DFT results

| crystal | symmetry | system | functional | remark | result |
|---|---|---|---|---|---|
| free-standing HfO₂ slab (parent phase: monoclinic P21/c, orientation: (001), cation layers: 6) | - | 2 × 1 lateral supercell, no passivation, Ta_Hf ×1 and N_O ×1 per 53 Å² cell, dopants in the outermost cation plane | r²SCAN+rVV10 | this method missed its lab check | segregation energy from the film's middle (negative if favorable) -0.651 eV per Ta |
| one Se atom on free-standing graphene with a six-carbon vacancy (one hexagon) functionalized with 6 H atoms, one per rim carbon | - | - | RPBE-D3(0) on r²SCAN+rVV10 geometries | barely checked against measurements | binding energy (at its deepest site, against the free atom, positive if bound) 0.94 eV |
| ZrN | Fm-3m | Cd migration by the vacancy mechanism, on N's site, paired with a vacancy of N | optB86b-vdW on r²SCAN geometries | not checked against measurements | solute-vacancy binding energy (positive if they attract) 0.14 eV |
| cyclo[CCHCHCHCHCH]* → CHCHCHCHCCH* on Cu(111) | - | - | harmonic transition-state theory on optB88-vdW//rev-vdW-DF2 | the same calculation in rev-vdW-DF2 missed its lab check on barriers | log10 of the forward rate constant in s⁻¹ (200 °C) -14.1; log10 of the forward rate constant in s⁻¹ (300 °C) -9.4; log10 of the forward rate constant in s⁻¹ (400 °C) -6.1; log10 of the backward rate constant in s⁻¹ (300 °C) 6.0 |
| decomposition of chemisorbed or physisorbed Hf(NH)F₃ to surface-bound HfNF₃ and H on Hf/N-terminated HfN(100) | - | - | RPBE//rev-vdW-DF2 | this method puts whole depositions too far uphill | reaction energy (each species adsorbed separately) 0.10 eV |
| amorphous 2:3:1 indium-gallium-zinc oxide | - | Zn atom (bonded to 5 O; 3.86 Å from the defect) at an O vacancy with one H 3.9 Å away (charge -1; as H on metal; the missing O was bonded to 1 In, 2 Ga and 1 Zn; the metals nearest to the vacant site are Zn at 1.5 Å, Ga at 1.8 Å, Ga at 2.1 Å, Zn at 2.6 Å and In at 3.6 Å) | r2SCAN meta-GGA | such values missed their lab check; a learned potential made the glass; metals trap two of the electrons, and in HSE06 such forms are almost never as stable as charge +1; the sign means little, as η is near 1 | quadrupole coupling C_Q of ⁶⁷Zn 18.4 MHz; field-gradient asymmetry η 0.93 |
| the reaction AlH(CH3)2* → Al(CH3)2* + H* on Al/Sc-terminated Al3Sc(111) precovered with 2.5 acac per nm² | - | 2.03 nm² cell, acac: acetylacetonate | r²SCAN+rVV10//rev-vdW-DF2 | the same calculation in rev-vdW-DF2 missed its lab check on clean surfaces' barriers; the layer rearranges into a higher form than its reference, and a lower one may exist; the clean surface was searched harder than the layer; it binds differently on the clean surface; the clean surface's cell may differ in width | energy of the transition state less that on the clean surface, both relative to the gas 0.76 eV |
| β-silicon nitride | - | rhodium-for-silicon substitution, charge -2, spin 3/2, about Cs symmetry, nucleus: N with 2 Si at 1.65 Å and 1 Rh at 2.07 Å, 2.07 Å from the atom with the most spin | r²SCAN on HSE06 geometries | - | quadrupole coupling eQVzz/h of ¹⁴N -1.68 MHz; net spin on the atom (in its Voronoi cell) 0.148 electrons |
| wurtzite zinc oxide | P6₃mc, hexagonal | phosphorus-for-oxygen substitution, M_tot = 1 μ_B at q = +6, M_tot = 0 μ_B at q = +5 | HISS | it has rearranged away from the named sites; the same atoms are lower as another defect; an unsure charge correction; from an extrapolated curve; such barriers missed their lab check, and real ones can be far lower | classical capture barrier from the configuration-coordinate curves (electron capture at charge +6) 1.87 eV |
| amorphous oxide of Ga and Zn in the atomic ratio 1:2 | - | Ga atom (bonded to 5 O; 3.16 Å from the defect) at an O vacancy holding one H (charge -1; as H on metal; the missing O was bonded to 1 Ga and 2 Zn; nearest metals Zn at 1.5 Å, Ga at 1.6 Å, Zn at 1.9 Å, Ga at 3.2 Å and Zn at 3.2 Å) | r2SCAN meta-GGA | such values missed their lab check; a learned potential made the glass; metals trap two of the electrons, and in HSE06 such forms are almost never as stable as charge +1 | quadrupole coupling C_Q of ⁷¹Ga -25.1 MHz; field-gradient asymmetry η 0.35 |
| loss of SiH₃ from adsorbed SiH₃CH₃, giving CH₃* and SiH₃*, on Si-terminated NbSi₂(101̄2) already carrying 3.9 N(CH₃)₂ per nm² | - | 1.53 nm² surface supercell | r²SCAN+rVV10//rev-vdW-DF2 | the same calculation in rev-vdW-DF2 missed its lab check on clean surfaces' barriers; the surface itself rearranges; the layer rearranges into a higher form than its reference, and a lower one may exist; the clean surface was searched harder than the layer; it binds differently on the clean surface | energy of the transition state less that on the clean surface, both relative to the gas 1.27 eV |
| clean TiN(100) | - | one impact of a neutral 35 eV Ar atom, perpendicular incidence, nominal impact point 0.1 Å from the midpoint of the top layer's widest interatomic gap, incidence axis 1.40 and 1.58 Å from N atoms in that layer, T_s = 0 K, depth zero at the host's topmost atom and increasing into the bulk | r²SCAN molecular dynamics | one trajectory, not a mean | gain in potential energy (at 234.7 fs) 11.44 eV |
| otherwise Cl-saturated Ge(001)(2×1) | - | reaction SiCl4(g) → SiCl3* + Cl* (dissociative adsorption) at the two atoms of one dimer (bare Ge and bare Ge), surface cell area 2.56 nm² | transition-state theory on RPBE//r²SCAN+rVV10 | r2SCAN+rVV10 missed its lab check on barriers | log10 of the rate of crossing the barrier in s⁻¹ (from the gas at 1 Torr, per free site, 300 °C) -11.4; log10 of the rate of crossing the barrier in s⁻¹ (from the gas at 1 Torr, per free site, 400 °C) -9.5; log10 of the rate of crossing the barrier in s⁻¹ (from the gas at 1 Torr, per free site, 500 °C) -8.1 |
| CNH* → NH* + C* on Si/Ti-terminated Ti₅Si₃(0001) | - | - | r²SCAN+rVV10//rev-vdW-DF2 | not checked against measurements; run without spin, with rev-vdW-DF2's change with spin added; the program warned about an electronic state; an adsorbed atom has sunk below the surface | reaction energy (each species adsorbed separately) -3.50 eV |
| α-cristobalite SiO2(101) with 4.9 single silanols per nm² | - | band of the O-H stretch of weakly hydrogen-bonded OH bonded to Si (the lower in wavenumber of 2 such; one mode per cell) at the reacting site before the step O-HfI3* + H2O → O-HfI2(OH)* + HI (earlier: HfI4 binds at O-H and loses I as HI), 1.6 nm² cell | r²SCAN+rVV10 | not checked against measurements | infrared intensity (per cell, field normal to the surface) 120 km/mol |
| amorphous 4:1:1 indium-gallium-zinc oxide | - | O atom (bonded to 3 In; 3.54 Å from the defect) at an O vacancy holding two H (charge 0; as two H on metals; the missing O was bonded to 4 In; nearest metals In at 2.1 Å, In at 2.2 Å, In at 2.3 Å, In at 2.4 Å and Ga at 3.2 Å) | HSE06 on r²SCAN geometries | such values missed their lab check; a learned potential made the glass | quadrupole coupling C_Q of ¹⁷O 4.89 MHz |
| AlH(CH3) adsorbed on Al-terminated Al3Ti(110) precovered with 3.6 CH3CH(CH3)O per nm² | - | 1.4 nm² cell | rev-vdW-DF2 | this method missed its lab check on clean surfaces; the layer rearranges into a higher form than its reference, and a lower one may exist | formation energy (against Al(s) and CH4(g)) -0.39 eV; change in adsorption energy from the clean surface (positive if weaker) -0.21 eV |
| decomposition of chemisorbed or physisorbed CH₃N(CH₂)CH₂CH₂N to surface-bound CH₂N(CH₂)CH₂CH₂N and H on Co/Si-terminated CoSi₂(110) | - | - | optB88-vdW//rev-vdW-DF2 | not checked against measurements | reaction energy (each species adsorbed separately) 0.39 eV |
| the reaction HCOOH* → COOH* + H* on Ir(111) precovered with 1.9 (MeCp) per nm² | - | 1.61 nm² cell | RPBE//rev-vdW-DF2 | - | reverse activation barrier from the separately adsorbed products 1.19 eV |
| the reaction AlH(CH3)2* → AlH(CH3)* + CH3* on Al/Rh-terminated RhAl(110) precovered with 7.9 CH3 per nm² | - | 1.01 nm² cell | r²SCAN+rVV10//rev-vdW-DF2 | this method puts whole depositions too far uphill; the surface itself rearranges; the layer rearranges into a higher form than its reference, and a lower one may exist | reaction energy (each species adsorbed separately) -0.43 eV |
| α-alumina | - | iridium-for-aluminum substitution, charge -2, spin 1, about C3 symmetry, nucleus: Ir with 6 O at 2.13 to 2.32 Å, part of the defect and with the most spin | DD-PBE0 on HSE06 geometries | transition-metal guests' couplings missed their lab check; this charge is never the stable one; much of the isotropic part may be the PAW potential's error; the PAW potential made test molecules' isotropic parts too large; the orbital term is left out, and may be large; the isotropic part lacks core polarization | isotropic ¹⁹³Ir hyperfine coupling a -159 MHz |
| Nb4N3 | I4/mmm | Si migration by the vacancy mechanism, on Nb's site, paired with a vacancy of Nb | optB86b-vdW on r²SCAN geometries | not checked against measurements; activation energies built on it missed their lab check | migration barrier (within the (001) plane) 3.80 eV; upper bound on the migration barrier (in all three dimensions) 4.10 eV; top of the highest hop in which the guest moves (above the lowest guest-vacancy pair) 2.22 eV |
| amorphous 3:2:1 indium-gallium-zinc oxide | - | In atom (bonded to 6 O at 2.11 to 2.56 Å), undefected host, quenched structure no. 3 | LAK on r²SCAN geometries | such values missed their lab check, which had only other elements; a learned potential made the glass | quadrupole coupling C_Q of ¹¹⁵In 97 MHz |
| SnO₂(110) (rutile) with a fluorinated surface of 4.7 terminal and 4.7 bridging F per square nanometre | - | etch step *SnF2 + *O + HF(g) + HF(g) → *SnF2-F + *O-H + HF(g) (HF splitting its H-F bond over SnF2 and O, with a second HF as the proton's relay), initial-state d(Sn–O) = 2.02, 2.02, 2.03, 2.03 Å, d(Sn–F) = 2.08, 2.08 Å, 1.29 nm² surface cell | r²SCAN+rVV10 | not checked against measurements; sensitive to the slab's thickness | co-adsorption energy of both molecules before reaction (negative if bound) -0.98 eV; reaction energy (from the separated reactants to the separated products) 0.88 eV; reaction energy (from the separated reactants to the adsorbed products, before desorption) 0.16 eV; desorption energy of the gaseous product 0.72 eV |